{"formula": "interstitial O near the interface of amorphous Al2O3 on amorphous InGaZn4O7", "case": "2.5 Å into the amorphous InGaZn4O7 from interface 2, bonded to 3 In at charge 0, bonded to 3 In at charge -2", "xc": "TASK", "remark": "one site in one model; the glass itself may hold the carrier; includes a wider rearrangement of the stack; the defect moves or rebonds away from this site; not converged with the cell's size; the same calculation in HSE06 missed its lab check", "(0/-2) charge transition level above the a-InGaZn4O7 VBM [eV]": 0.82}